Computed values

rev-vdW-DF2 run on Sr4Bi2Sb (space group #122), Ga_Sb center, 1/4 substitution finished: DOS near EF (about ±0.4 eV) = 0.316 states/eV per atom
DFT-r2SCAN run on Hf5CN4 (space group C2/m), (100) surface, 9.2 Å film finished: work function = 3.98 eV
PBEsol+D3(BJ) run on (001)-oriented monazite-type SrSeO4 surface, 6.9 Å thick film finished: calculated minimum direct energy gap = 4.041 eV
DFT-r2SCAN run on VW2B2 (space group P4/mbm), neutral W vacancy, 30-atom cell, from the pure elements finished: defect formation energy = 3.09 eV
DFT-HSE06 run on LaNiAuSn2 (space group Cmme), As substituting for Sn (5-fold site), 1 in 12 finished: energy of substitution = -0.22 eV
DFT-PBEsol run on Ti2InS (space group #160), O_S center, 1/7 substitution finished: DOS near EF (about ±0.4 eV) = 0.677 states/eV per atom
DFT-r2SCAN run on RbCuTe3 (space group #15), Pd_Cu center, 1/6 substitution finished: DOS near EF (about ±0.4 eV) = 0.355 states/eV per atom
SG4 run on AuAg2SiSe4 (space group #121), Al_Si center, 1/4 substitution (remark: doubtful: it includes the strain energy of another functional's geometry) finished: energy of substitution = -0.39 eV
DFT-HSE06 run on Fe5Pt (space group R-3m) (remark: not the ground state; doubtful: it includes the strain energy of another functional's geometry) finished: E_f = 0.37 eV atom⁻¹
r2SCAN+D3(BJ) run on HfSnS3Te (space group #8), V_S (q = 0) center (site 6 of 6), supercell size: 24 atoms finished: average nearest-neighbor outward relaxation at the defect site = 0.056 Å, maximum change in position of a host atom = 0.129 Å
LDA+SOC run on (11-20)-oriented U2PN2 surface (space group #164), 3.7 Å thick film finished: calculated band gap = 0.00 eV
EAM (force field) run on Pt7Pd2 (space group P-31m) (remark: without LO-TO splitting) finished: highest Γ-point phonon frequency = 185 cm-1
DFT-r2SCAN run on Ta4Co3IrGe4 (space group #160) finished: crystallographic density Dx = 11.46 g/cm^3, mean nearest-neighbour distance = 2.489 Å, unit cell dimension a = 8.302 Å, unit-cell parameter c = 10.08 Å, mean Co–neighbor distance (8 nearest neighbors) = 2.516 Å, mean Ir–neighbor distance (8 nearest neighbors) = 2.601 Å
DFT-r2SCAN run on VW3N4 (space group #25), C_i (q = 0) center, supercell size: 32 atoms finished: DOS near EF (about ±0.4 eV) = 0.422 states/eV per atom
DFT-r2SCAN run on SrPdNiGa5 (space group #44) finished: E_f = -0.51 eV atom⁻¹
DFT-r2SCAN run on (100)-oriented RuO2 surface (space group #12), 13.8 Å thick film finished: mean nearest-neighbour distance = 1.922 Å, film thickness measured between the outermost atomic centers = 13.24 Å, closest atom–atom distance = 1.885 Å
r2SCAN+SOC run on La2Pd5Ge2 (space group #123), V_Pd (q = 0) center (12-fold site), 36-atom cell, μi = μi(pure element) (remark: doubtful: it includes the strain energy of another functional's geometry) finished: defect formation energy = 1.04 eV
PET-OMat-S (machine-learned potential) run on ordered HfZr1.5Ti0.5In (space group #69) finished: mean atomic volume = 21.5 Å³/atom
DFT-HSE06 run on (110)-oriented YScPd2 surface (space group #225), 9.5 Å thick film finished: DOS near EF (about ±0.2 eV) = 0.556 states/eV per atom
DFT-HSE06 run on Ti3AuC (space group Pm-3m), O substituting for C, 1 in 8 (remark: doubtful) finished: energy of substitution = -3.02 eV
DFT-PBEsol run on Sn2NiF6 (space group P-3) finished: elastic-constant Debye temperature TD = 239.5 K
DFT-PBEsol run on Zr3ZnP (space group #63) finished: mean atomic volume = 19.2 Å³/atom
DFT-PBEsol run on PdCu6Zn (space group #187), Cd_Pd center, 1/6 substitution finished: DOS near EF (about ±0.4 eV) = 0.328 states/eV per atom
DFT-r2SCAN run on TaAlB (space group Cmcm) finished: mean atomic volume = 12.4 Å³/atom
DFT-HSE06 run on Y2RuCo, (110)-oriented film, about 7 Å thick, with iron in place of the outermost cobalt (remark: doubtful) finished: work function = 3.59 eV
DFT-PBEsol run on Ti2Pd3 (space group C2/m), Ag substituting for Ti, 1 in 12 finished: unit cell dimension a = 4.646 Å, unit cell dimension b = 14.18 Å, unit-cell parameter c = 4.579 Å, average nearest-neighbor distance at the 12-coordinate dopant site = 2.849 Å, change in average atomic volume = 0.084 %
DFT-HSE06 run on (100)-oriented ordered Ga0.2Al0.8As0.6Sb0.4 surface (space group #119), 4.2 Å thick film finished: valence band maximum below the vacuum level = 5.55 eV
PBE0 run on ordered Ba0.5Sr0.5Zr0.5Ti0.5O3 (space group #216) finished: calculated band gap = 4.73 eV
DFT-PBEsol run on (11-20)-oriented Hg2ZnSe3 surface (space group #156), 8.4 Å thick film finished: γ_surf = 0.21 J/m²
DFT-HSE06 run on Ti2Mo2N3 (space group I4/mmm), (100) surface, 6.3 Å film (remark: doubtful: it includes the strain energy of another functional's geometry) finished: γ_surf = 1.85 J/m²
MACE-MPA-0 (machine-learned potential) run on ordered W0.5Mo0.5SeTe (space group #164), Sb_W center, 1/6 substitution (remark: doubtful: it includes the strain energy of another functional's geometry) finished: energy of substitution = 2.77 eV
DFT (LDA) run on Fe2ZnAl (space group I-4m2) finished: total magnetic moment per atom = 1.02 μB per atom